Relaxed structures from a DFT study of the reaction SiH2Cl2* → SiHCl2* + H* on Ni-terminated δ-Ni2Si(100) (axes b < a < c) precovered with 2.9 PF3 per nm²

They can include metastable forms and reference structures, such as a clean host or a free molecule. Learned potentials proposed many of the starting structures, and made any amorphous part.

A slab (F9Ni48P3Si24), relaxed in rev-vdW-DF2 with the first 32 atoms held:
84
Lattice="10.2355 0 0 -0.551 10.2207 0 0 0 22.5" pbc="T T F"
Ni 0.311 1.679 6
Ni 7.85 4.234 6
Ni 5.154 6.789 6
Ni 2.457 9.344 6
Ni 4.737 0.949 6.646
Ni 2.041 3.504 6.646
Ni 9.58 6.059 6.646
Ni 6.883 8.614 6.646
Si 9.008 0.055 6.872
Si 6.311 2.61 6.872
Si 3.615 5.165 6.872
Si 0.918 7.72 6.872
Si 2.542 1.332 7.232
Si -0.155 3.887 7.232
Si 7.384 6.443 7.232
Si 4.687 8.998 7.232
Ni 8.507 2.226 7.459
Ni 5.81 4.782 7.459
Ni 3.114 7.337 7.459
Ni 0.417 9.892 7.459
Ni 6.777 0.401 8.104
Ni 4.081 2.956 8.104
Ni 1.384 5.511 8.104
Ni 8.923 8.067 8.104
Ni 0.762 2.154 8.508
Ni 8.3 4.709 8.508
Ni 5.604 7.264 8.508
Ni 2.907 9.819 8.508
Ni 9.268 0.329 9.154
Ni 6.571 2.884 9.154
Ni 3.874 5.439 9.154
Ni 1.178 7.994 9.154
Si 5.002 1.233 9.321
Si 2.299 3.782 9.321
Si 9.839 6.335 9.341
Si 7.155 8.886 9.309
Si 8.743 2.479 9.719
Si 6.032 5.004 9.806
Si 3.349 7.587 9.786
Si 0.631 10.133 9.799
Ni 2.767 1.571 9.908
Ni 0.078 4.135 9.909
Ni 7.612 6.675 9.913
Ni 4.953 9.275 9.893
Ni 1.791 5.963 10.528
Ni 9.356 8.481 10.536
Ni 4.463 3.385 10.574
Ni 7.288 0.936 10.713
Ni 2.493 9.386 11.049
Ni 0.211 1.7 11.089
Ni 7.876 4.155 11.064
Ni 5.189 6.825 11.056
Ni 4.733 0.935 11.539
Ni 1.997 3.441 11.532
Ni 6.873 8.594 11.514
Ni 9.521 6.013 11.565
Si 8.935 0.004 12.24
Si 2.519 1.301 12.223
Si -0.185 3.85 12.204
Ni 5.778 4.743 12.227
Si 3.533 5.079 12.19
Si 7.351 6.411 12.242
Ni 3.068 7.296 12.226
Si 4.646 8.963 12.165
Ni 0.387 9.85 12.226
Si 6.242 2.521 12.267
Si 0.826 7.627 12.278
Ni 8.476 2.237 12.714
Ni 1.336 5.448 12.861
Ni 8.861 8.029 12.882
Ni 6.696 0.261 13.033
Ni 4.03 2.914 12.966
P 8.798 2.748 14.712
P 3.804 3.002 15.029
P 6.097 9.738 14.986
F 8.701 4.264 15.146
F 5.552 8.267 15.199
F -0.041 2.401 15.364
F 2.786 4.063 15.613
F 3.279 1.744 15.823
F 7.454 9.555 15.78
F 7.881 2.177 15.865
F 5.037 3.354 15.948
F 5.801 0.212 16.12
